Calculations on La2ScPd4Al3 (P-4m2) with r2SCAN meta-GGA yield an interband ε2 (3 eV) of 8.2 and an interband ε2 (5 eV) of 7.1.

With r2SCAN meta-GGA, we obtain for La3Mg2Al7 (R-3m) an interband ε2 (3 eV) of 17 and an interband ε2 (5 eV) of 6.7.